Calculated properties

amorphous SiO₂ with 4.1 OH/nm², band of the O-C stretch of CH3 bonded to O (mixed with the bend of OH bonded to Si; the highest in wavenumber of 3 such; one mode per cell) at the reacting site before the step O-H* + O-Hf(OMe)3* → (O)2Hf(OMe)2* + MeOH (earlier: Hf(OMe)4 monomer binds at O-H and loses OMe as MeOH), slab model with a cell area of 1.5 nm² by rev-vdW-DF2 (remark: such values missed their lab check in r2SCAN+rVV10; one small patch, and a learned potential made the glass) => harmonic frequency 1178 cm⁻¹
H/Si(100)-(2×1) at 1 ML coverage (one H on each dimerized Si), band of the symmetric C-H stretch of CH3 bonded to C (mixed with the antisymmetric C-H stretch of CH3 bonded to O; 2 modes per cell) at the reacting site after the step Si-H* + Hf(MeCp)2Me(OMe) → Si-Hf(MeCp)2(OMe)* + CH4, slab model with a cell area of 1.2 nm² by GGA-PBEsol (remark: the product may have lower forms) => harmonic vibrational frequency (intensity-weighted average) 2946 cm⁻¹
Ir(111) (clean), gain peak (mostly the bend of CH bonded to two C and Ir) in the infrared difference spectrum (after less before, reacting groups only, field normal to the surface, 20 cm-1 line width) of the step Pt(MeCp)Me3 → Pt(MeCp)Me2* + Me*, slab model with a cell area of 1.0 nm² by r²SCAN+rVV10 (remark: such values missed their lab check in r2SCAN+rVV10; other bonds also changed, which the equation doesn't show; the product may have lower forms) => harmonic frequency 1279 cm⁻¹
ordered Hf₀.₅Zr₀.₅O₂ (No. 7), defect pair of a carbon substitutional on oxygen and an aluminum substitutional on hafnium, polar orthorhombic phase, Hf and Zr in alternate (001) planes, charge +3, at a 3-fold site of O, C1 symmetry, local vibrational mode: the 3rd highest of 3 by PBEsol at r²SCAN's lattice (remark: its lab check passed, but had no case like this; may lie within the host's longitudinal optical band) => harmonic vibrational frequency 787 cm⁻¹
a-Si₃N₄ with 4.3 NH₂ sites/nm² and 4.3 NH sites/nm², band of the Si-N stretch of NH2 bonded to Si (mixed with the motion of the slab's own bonds; 6 modes per cell), slab model with a cell area of 1.2 nm² by r²SCAN+rVV10 (remark: such values missed their lab check in r2SCAN+rVV10; one small patch, and a learned potential made the glass) => harmonic vibrational frequency (intensity-weighted average) 805 cm⁻¹, harmonic frequency with H replaced by D 743 cm⁻¹
Ru(0001), with a quarter layer of O in hcp hollows (2×2), band of the skeletal bend at N bonded to two C and two Ru (mixed with the Hf-N stretch of N bonded to two C and Hf; motion of the slab's own bonds; the lower in wavenumber of 2 such; one mode per cell) at the reacting site after the step Hf(NMe2)4 → Hf(NMe2)3* + NMe2*, slab model with a cell area of 1.0 nm² by rev-vdW-DF2 (remark: such values missed their lab check in r2SCAN+rVV10; the product may have lower forms) => harmonic frequency 303 cm⁻¹
4H-silicon carbide, defect pair of a silicon-on-carbon antisite and a magnesium substitutional on silicon, 4H polytype, charge +3, Cs symmetry, local vibrational mode: the 2nd highest of 4, mostly of atoms other than the defect's Si, in a phonon gap by RPBE at r²SCAN's lattice (remark: its lab check passed, but had no case like this) => harmonic vibrational frequency 665 cm⁻¹
hydroxylated α-Al₂O₃(0001) surface with 15.3 bridging OH groups per nm², band of the C-C stretch of CH bonded to two C (mixed with the Si-C stretch of C bonded to two C and Si; bend of CH bonded to two C; the 3rd highest in wavenumber of 3 such; one mode per cell) at the reacting site after the step O-H* + SiPh(OMe)3 → O-SiPh(OMe)2* + MeOH, slab model with a cell area of 1.4 nm² by r²SCAN+rVV10 (remark: such values missed their lab check in r2SCAN+rVV10; the product may have lower forms) => harmonic frequency 1141 cm⁻¹, harmonic frequency with H replaced by D 1082 cm⁻¹
hydroxylated h-La₂O₃(0001) slab carrying 10.0 OH groups per nm², band of the symmetric Hf-O stretch of O bonded to Hf and three La (mixed with the La-O stretch of O bonded to Hf and three La; one mode per cell) at the reacting site after the step O-H* + O-HfCl3* → (O)2HfCl2* + HCl (earlier: HfCl4 binds at O-H and loses Cl as HCl), slab model with a cell area of 1.2 nm² by GGA-PBEsol (remark: such values missed their lab check in r2SCAN+rVV10; one of several forms of this termination; the product may have lower forms) => harmonic frequency 651 cm⁻¹
bare (100) facet of MgO, band of the symmetric C-H stretch of CH3 bonded to Mg and Si (one mode per cell) at the reacting site after the step SiMe3(NMe2) → SiMe3* + NMe2*, slab model with a cell area of 1.4 nm² by r²SCAN+rVV10 (remark: such values missed their lab check in r2SCAN+rVV10; the product may have lower forms) => harmonic frequency 2995 cm⁻¹, anharmonic wavenumber ν̃_anh (Morse approximation) 2867 cm⁻¹, harmonic frequency with H replaced by D 2153 cm⁻¹
amorphous InGaZnO₄ with 6.9 OH/nm², band of the umbrella of SiH3 bonded to O (mixed with the antisymmetric deformation of SiH3 bonded to O; one mode per cell) at the reacting site before the step O-SiH3* + H2O → O-SiH2(OH)* + H2 (earlier: SiH3(NiPr2) binds at O-H and loses NiPr2 as HNiPr2), slab model with a cell area of 1.2 nm² by rev-vdW-DF2 (remark: such values missed their lab check in r2SCAN+rVV10; one small patch, and a learned potential made the glass) => harmonic frequency 946 cm⁻¹
ferroelectric orthorhombic hafnium oxide, defect pair of an oxygen interstitial and an oxygen interstitial, charge 0, at a 3-fold site of O, C1 symmetry, local vibrational mode: the highest of 2, mainly a stretch of O-O by PBEsol at r²SCAN's lattice (remark: its lab check passed, but had no case like this) => harmonic vibrational frequency 909 cm⁻¹
Mo(110) (clean), band of the antisymmetric stretch of H bonded to Mo and Si (mixed with the symmetric stretch of H bonded to Mo and Si; one mode per cell) at the reacting site after the step SiH2Cl* → SiH2* + Cl* (earlier: SiH2Cl2 dissociates at its bond to Cl), slab model with a cell area of 1.1 nm² by rev-vdW-DF2 (remark: such values missed their lab check in r2SCAN+rVV10; the product may have lower forms) => harmonic frequency 1050 cm⁻¹
CuAu-I ordered In₀.₅Ga₀.₅As (No. 115), defect pair of hydrogen in an interstitial position and a zinc substitutional on gallium, In and Ga in alternate (001) planes (the real alloy is mostly random), charge 0, Cs symmetry, local vibrational mode: the highest of 3, mainly a stretch of As-H by r²SCAN => harmonic vibrational frequency 2104 cm⁻¹, harmonic frequency calculated in the 64-atom host supercell with one k-point 2106 cm⁻¹, ω_harm (defect H → D) 1497 cm⁻¹
wurtzite gallium nitride (No. 186), defect pair of an oxygen substitutional on nitrogen and a boron substitutional on gallium, charge +1, Cs symmetry, local vibrational mode: the highest of 10 by r²SCAN => harmonic vibrational frequency 929 cm⁻¹, ω_harm (defect B: ¹¹B → ¹⁰B) 960 cm⁻¹
bare Rh(111), band of the W-Cl stretch of Cl bonded to Rh and W (mixed with the Rh-Cl stretch of Cl bonded to Rh and W; one mode per cell) at the reacting site after the step WCl5 → WCl4* + Cl*, 1.0 nm² cell by r²SCAN+rVV10 (remark: such values missed their lab check in r2SCAN+rVV10; the product may have lower forms) => harmonic frequency 303 cm⁻¹
Al(111) (clean), band of the skeletal bend at N bonded to two Al and two C (mixed with the symmetric Al-N stretch of N bonded to two Al and two C; one mode per cell) at the reacting site after the step SiMe3* → SiMe2* + Me* (earlier: SiMe3(NMe2) dissociates at its bond to NMe2), slab model with a cell area of 1.1 nm² by rev-vdW-DF2 (remark: such values missed their lab check in r2SCAN+rVV10; the product may have lower forms) => harmonic frequency 482 cm⁻¹
wurtzite zinc oxide (No. 186), defect pair of a tin substitutional on zinc and an aluminum substitutional on zinc, charge +1, Cs symmetry, local vibrational mode: the highest of 7, mainly a stretch of O-Al by HSE06 at r²SCAN's lattice (remark: its lab check passed, but had no case like this; the structure may be metastable in r2SCAN) => harmonic vibrational frequency 748 cm⁻¹
bare (100) facet of TiN, band of the C-H stretch of CH3 bonded to Si (2 modes per cell) at the reacting site after the step SiMe3Cl → SiMe3* + Cl*, slab model with a cell area of 1.2 nm² by GGA-PBEsol (remark: such values missed their lab check in r2SCAN+rVV10; the product may have lower forms) => harmonic vibrational frequency (intensity-weighted average) 2970 cm⁻¹